{"compound": "Ag8In2Sn", "space_group": "C2/m", "system": "(100) surface, 14.3 Å film", "method": "PET-MAD-S 1.6 (machine-learned potential)", "surface energy σ [J/m2]": 0.88}